titanium(IV) carbonate (space group No. 14); DFT-HSE06; calculated smallest direct gap: 3.47 eV; mass density: 2.50 g/cm³; formation energy with respect to competing phases: 38 meV/atom
silicon monoselenide (space group No. 36); r²SCAN+D4; barrier height for layer gliding: 4.40 meV/Å²
CaGd2O4 (space group Pnma); DFT-r2SCAN; lowest formation energy of an AB + BA antisite defect pair: 0.21 eV
InRuO4 (space group No. 14); r²SCAN+rVV10; shear modulus: 81 GPa; Young's modulus: 214 GPa
inverse spinel CuGa2O4 (space group Imma); r²SCAN+U; B0: 201 GPa
ordered Sn0.125Si0.875 (space group No. 215), (211)-oriented surface; DFT-r2SCAN; specific surface energy: 1.34 J/m2
Cu16Zn7TiSn8Se24S8 (space group P1); DFT-r2SCAN; cell volume per atom: 22.4 Å^3/atom
AgAsO2 (space group No. 61), (001)-oriented surface; DFT-r2SCAN; specific surface energy: 0.03 J/m2
La4Au (space group No. 87); DFT-PBEsol; mass density: 8.10 g/cm³; formation energy with respect to competing phases: 37 meV/atom; density of states at the Fermi level: 1.28 per eV per atom
BiIrO4 (space group P21/c); r²SCAN, harmonic; r2SCAN frequency of the lowest optical mode at Γ (negative values denote imaginary frequencies): 58 cm-1; highest zone-centre mode frequency from r²SCAN, neglecting LO–TO splitting: 674 cm-1; lowest wavenumber of the cell-doubling phonons calculated with r2SCAN (negative if imaginary): -8 cm-1; maximum phonon energy ħω_max (r²SCAN): 676 cm-1
CaGa4 (space group I4/mmm), (101) surface; DFT-r2SCAN; specific surface energy: 0.73 J/m2
ZrCoP (space group No. 62); DFT-r2SCAN; formation energy per atom: -1.14 eV per atom